Within DFT (PBE), Al3BiO6 (Cm) is found to have an electron effective mass of 1.22 m_e.
Within MACE-MPA-0 (machine-learned potential), Cd2BeO3 (Imm2) (remark: without LO-TO splitting) is found to have a highest Γ-point phonon frequency of 702 cm^-1.
Within rSCAN, TaNbN2 (P3m1) is found to have a DOS within ~0.4 eV of EF of 0.168 states/eV per atom.
Within PBE+rVV10L, Sn2Re2S7Se (P3m1) is found to have a DOS within ~0.4 eV of EF of 0.353 states/eV per atom.
Within GFN1-xTB (tight binding), Nb2S5 (I4/mmm) is found to have a density of states at the Fermi energy of 0.738 states/eV per atom, a GH of 12.49 GPa, a Hill Young's modulus EH of 34.75 GPa, a ν_VRH of 0.391, an isotropic aggregate VP of 5.257 km/s and a polycrystalline shear wave velocity of 2.226 km/s.
Within PBE+D3(BJ), AlBSb2 (P-3m1) is found to have a crystallographic density Dx of 5.343 g cm⁻³, an average distance from each atom to its closest neighbor of 2.287 Å, a lattice constant a of 3.676 Å, a cell length c of 14.94 Å and a mean bond length between the Sb site and its 3 nearest neighbours of 2.485 Å.
WNbS2Se2 (P-6m2) (+3% strain along [0001], no Poisson relaxation) was studied in GFN1-xTB (tight binding), where its DOS within ~0.2 eV of EF equals 0.839 states/eV per atom, its strain energy equals 3.776 meV/atom and its uniaxial stress (tension positive) equals 2.030 GPa.
Within r2SCAN meta-GGA, a 2D sheet of W3MoSe8 (+1% in-plane biaxial strain) is found to have an average distance from each atom to its closest neighbor of 2.541 Å, a separation of the outermost nuclei along the surface normal of 3.300 Å, a minimum first-shell distance around Se of 2.539 Å and a maximum first-shell Se–neighbour separation r_max of 2.546 Å.
Within DFT (PBE), GaSb (I-4m2) is found to have a V/N of 24.1 A^3/atom.
Pt2MoSi3 (Pmc21) (ε_[001] = -1.5%, uniaxial) was studied in PET-OMat-S (machine-learned potential), where its strain energy equals 2.387 meV/atom and its uniaxial stress (tension positive) equals -3.510 GPa.
Cu2CeGe2 (I4/mmm) was studied in DFT (PBEsol), where its V/N equals 16.8 A^3/atom.
Within PBE+D3(BJ), W3MoS2Se6 (P3m1) (+2.4% uniaxial strain along [11-20]) (remark: doubtful) is found to have an electron effective mass of 0.57 m_e.
Within DFT (PBE), CrTi2CN2 (P-3m1) is found to have a direction-averaged resistivity scaling figure of merit (ρ0λ) of 13.12 10⁻¹⁶ Ω m², an ab-plane ρ × λ of 12.48 10⁻¹⁶ Ω m² and a (ρλ)_c of 14.60 10⁻¹⁶ Ω m².
Ti2AlAuO6 (Pmm2) (under 10 GPa) was studied in DFT (PBEsol) (remark: doubtful), where its electron effective mass equals 1.49 m_e.
Zr2SrBaO6 (Pmm2) was studied in r2SCAN meta-GGA, where its computed minimum direct band gap equals 4.076 eV.
Within PET-OMat-S (machine-learned potential), SbAlNAs (P3m1) is found to have an elastic stiffness coefficient c44 of 9.43 GPa, a ν_VRH of 0.396, an isotropic aggregate VP of 4.223 km/s, a polycrystalline shear wave velocity of 1.754 km/s and an elastic Debye temperature θD of 214.5 K.
La2YAl3O9 (P4/mmm) was studied in r2SCAN meta-GGA (remark: doubtful), where its hole effective mass mh* harmonically averaged over directions equals 0.959 m_e.
SnSi2Ge3 (P3m1) (-1.6% biaxial strain in the (11-20) plane) was studied in DFT (PBE), where its strain energy equals 5.591 meV/atom and its direction-averaged in-plane stress σip (positive for tension) equals -2.058 GPa.
anatase-type ZrO2 (+3% biaxial strain in (001), no Poisson relaxation) was studied in DFT (PBEsol), where its low-frequency dielectric constant equals 21.6. As measured, ZrO2 (phase not stated) has a static permittivity of 25 (gate dielectric).
Zn3HgS4 (P3m1) (+1.5% biaxial strain in (0001), no Poisson relaxation) was studied in DFT-LDA, where its electron effective mass equals 0.10 m_e.
SnGe (I-4m2) ((001)-plane biaxial strain: +2.4%) was studied in r2SCAN meta-GGA, where its out-of-plane strain ε⊥ for the (001) orientation equals -2.109 %.
ZnAgH2 (P4/mmm) was studied in r2SCAN meta-GGA, where its lattice constant a equals 3.316 Å, its cell length c equals 4.191 Å, its crystallographic density Dx equals 6.316 g cm⁻³ and its average distance from each atom to its closest neighbor equals 1.911 Å.
SbVSe4 (P-6m2) was studied in DFT-LDA (remark: doubtful), where its density of states at the Fermi energy equals 0.580 states/eV per atom.
Within optB88-vdW, SnPbCO (P3m1) is found to have a ΔHf of 0.01 eV/atom.